DFT results

r2SCAN+rVV10 run on antipolar orthorhombic (Pbca) ZrO2 with Nd on 6.25% of the cation sites and compensating vacancies on 1.56% of the O sites, stress-free, one quasi-random Zr30Nd2O63 cell finished: effective coordination of Nd atoms = 6.5, mean bond distance of Nd to its bonded neighbours = 2.347 Å, effective coordination of Zr atoms = 6.7, mean bond distance of Zr to its bonded neighbours = 2.148 Å, effective coordination of O atoms = 3.4, mean bond distance of O to its bonded neighbours = 2.152 Å
r2SCAN+rVV10 run on Nd-doped tetragonal (P42/nmc) ZrO2 with Nd on 12.5% of cation sites and compensating vacancies on 3.12% of O sites, stress-free, one quasi-random Zr28Nd4O62 cell finished: effective coordination of Nd atoms = 7.7, mean bond distance of Nd to its bonded neighbours = 2.401 Å, effective coordination of Zr atoms = 6.8, mean bond distance of Zr to its bonded neighbours = 2.160 Å, effective coordination of O atoms = 3.5, mean bond distance of O to its bonded neighbours = 2.178 Å